ωB97M-V/C-PCM//B3LYP-D4 gives the aqueous cleavage of the Si-N bond of Si(NH2)3-NHSiH3 (a cluster model of silicon nitride) by H2PO4⁻ (3 further explicit waters, etchant at 1 mol/L, associative path) (remark: this method missed its lab check) a Gibbs energy ΔG of the post-reactive complex relative to the reactants at infinite separation (25 °C) of -17.9 kJ/mol.
r2SCAN-D4/SMD//B3LYP-D4 predicts that the reaction of HF₂⁻ with Si(OSiH₃)₃-GeH₃ in water, breaking the Si–Ge bond (cluster model of native-oxide-covered SiGe) (3 further explicit waters, etchant at 1 mol/L, associative path) (remark: this method missed its lab check) has a Gibbs energy ΔG of the post-reactive complex relative to the reactants at infinite separation (25 °C) of -93.2 kJ/mol.
ωB97M-V/SMD//B3LYP-D4 predicts that the attack of HF₂⁻ in water that breaks the Si-Si bond of Si(OSiH₃)₃-SiH₃ (a model cluster for native-oxide-covered silicon) (3 further explicit waters, etchant at 1 mol/L, associative path) (remark: this method missed its lab check) has a Gibbs energy ΔG of the post-reactive complex relative to the reactants at infinite separation (25 °C) of -114.3 kJ/mol.
PBE0-D3(BJ)/SMD//B3LYP-D4 gives the cleavage of the Ge–Ge bond in the Ge cluster model Ge(GeH₃)(OH)₂-GeH₃ by aqueous H₂F₃⁻ (3 further explicit waters, etchant at 1 mol/L, associative path) (remark: this method missed its lab check) a Gibbs energy ΔG of the post-reactive complex relative to the reactants at infinite separation (25 °C) of 12.6 kJ/mol.
PBE0-D3(BJ)/SMD//B3LYP-D4 predicts that H₃PO₄ attack on SiF₃-F with Si–F cleavage in water (3 further explicit waters, etchant at 1 mol/L, associative path) (remark: this method missed its lab check) has a Gibbs energy ΔG of the post-reactive complex relative to the reactants at infinite separation (25 °C) of 13.0 kJ/mol.
PBE0-D3(BJ)/SMD//B3LYP-D4 gives the cleavage of the Ge–Ge bond in the Ge cluster model GeH(OH)₂-GeH₃ by aqueous HF₂⁻ (3 further explicit waters, etchant at 1 mol/L, associative path) (remark: this method missed its lab check) a Gibbs energy ΔG of the post-reactive complex relative to the reactants at infinite separation (25 °C) of 7.0 kJ/mol.
r2SCAN-D4/SMD//B3LYP-D4 predicts that H₃PO₄-induced splitting of In(OH)₂(H₂O)-NHIn(OH)₂(H₂O) (InN model cluster) at its In–N bond under aqueous conditions (3 further explicit waters, etchant at 1 mol/L, a path on which the metal first binds the new group) (remark: this method missed its lab check; includes the metal's uptake of water; the metal may hold too few waters; forms with a further bridge, which can be much lower, were left out) has a Gibbs energy ΔG of the post-reactive complex relative to the reactants at infinite separation (25 °C) of -87.4 kJ/mol.
ωB97M-V/C-PCM//B3LYP-D4 gives H₃PO₄ attack on Ge(OH)₃-Cl with Ge–Cl cleavage in water (3 further explicit waters, etchant at 1 mol/L, associative path) (remark: this method missed its lab check) a Gibbs energy ΔG of the post-reactive complex relative to the reactants at infinite separation (25 °C) of 14.8 kJ/mol.